Calculated properties

According to r2SCAN molecular dynamics, the recoil ejection of AlBr from the surface of (110)-oriented aluminum with 1.1 × 10¹⁴ bromine atoms/cm² added to its bare surface (outward momentum normal to the surface imparted to the entire AlBr moiety, attached via 7 Al–Al bonds with its Al lying 2.32 Å beneath the topmost atom, 0.90 nm² simulation cell, 0 K) (remark: this method missed its lab check on differences between elements' cohesive energies; the threshold for a recoil of one of its atoms alone could be quite different) has a threshold recoil energy E_th of 2.69 eV and a threshold recoil energy divided by the unrelaxed removal energy of 1.10.
At the r2SCAN molecular dynamics level, the recoil ejection of Hf from the surface of fluorinated monoclinic HfO2(001), with 7.6 bridging F per nm² (kick 50° from the outward normal at a random open azimuth to the Hf atom, which has 4 Hf-O and 2 Hf-F bonds to the surface and lies 1.13 Å below the highest atom, 1.06 nm² cell at 0 K) (remark: not checked against measurements; may be off, as the trajectory didn't conserve energy well; it probably has to squeeze past another atom; a weaker kick sends it skimming sideways, and might free it in the end) shows a threshold kick energy for the Hf to escape as HfO2 of 34.6 eV.
At the r2SCAN molecular dynamics level, the recoil ejection of H from the surface of initially bare α-quartz SiO2(0001), closed by siloxane bridges, then modified (added HCl: 3.5 per nm²) (kick along the outward normal to the H atom, which has 1 H-O bond to the surface and is outermost, 1.44 nm² cell at 0 K) (remark: not checked against measurements) shows a threshold recoil energy E_th of 5.75 eV and a threshold recoil energy divided by the unrelaxed removal energy of 1.06.
At the r2SCAN molecular dynamics level, the recoil ejection of SiBr from the surface of pristine Si(100) in the p(2×2) buckled-dimer reconstruction after an uptake of 0.8 HBr nm⁻² (outward momentum normal to the surface imparted to the entire SiBr moiety, attached via 3 Si–Si bonds with its Si lying 2.09 Å beneath the topmost atom, 1.18 nm² simulation cell, 0 K) (remark: this method missed its lab check on differences between elements' cohesive energies; a weaker kick already tears the group apart; the threshold for a recoil of one of its atoms alone could be quite different) shows a threshold recoil energy E_th of 17.4 eV and a threshold recoil energy divided by the unrelaxed removal energy of 2.74.
According to r2SCAN molecular dynamics, the recoil ejection of GeCl from the surface of Si0.5Ge0.5(100)-(2×1), with one H on each dimer atom, then modified (H replaced by Cl: 6.5 per nm²) (kick along the outward normal to the group GeCl as a whole, which has 2 Ge-Ge and 1 Ge-Si bonds to the surface and whose Ge lies 2.05 Å below the highest atom, 1.22 nm² cell at 0 K) (remark: not checked against measurements; the threshold for a recoil of one of its atoms alone could be quite different) has a threshold recoil energy E_th of 6.81 eV and a threshold recoil energy divided by the unrelaxed removal energy of 1.34.
According to r2SCAN molecular dynamics, the recoil ejection of WF2 from the surface of (110)-oriented tungsten with 4.7 × 10¹⁴ fluorine atoms/cm² added to its bare surface (kick along the outward normal to the group WF2 as a whole with ligands that it shared with its neighbours, which has 10 W-W and 3 F-W bonds to the surface and whose W lies 1.52 Å below the highest atom, 0.85 nm² cell at 0 K) (remark: this method missed its lab check on differences between elements' cohesive energies; the threshold for a recoil of one of its atoms alone could be quite different) has a threshold recoil energy E_th of 11.7 eV and a threshold recoil energy divided by the unrelaxed removal energy of 0.90.
At the r2SCAN molecular dynamics level, the recoil ejection of Ge from the surface of bare Ge(111), with adatoms and rest atoms (2×2) (out-of-plane outward kick to the highest-lying Ge, surface bonds 4 Ge-Ge, 1.66 nm² cell, T 0 K) (remark: this method missed its lab check on differences between elements' cohesive energies) shows a threshold recoil energy E_th of 5.69 eV and a threshold recoil energy divided by the unrelaxed removal energy of 1.16.
At the r2SCAN molecular dynamics level, the recoil ejection of N from the surface of (110)-oriented copper with 5.6 × 10¹⁴ nitrogen atoms/cm² added to its bare surface (N recoil perpendicular to and away from the surface, outermost site, 4 N–Cu surface bonds, cell area 0.72 nm², 0 K) (remark: this method missed its lab check on differences between elements' cohesive energies) shows a threshold recoil energy E_th of 5.60 eV and a threshold recoil energy divided by the unrelaxed removal energy of 1.07.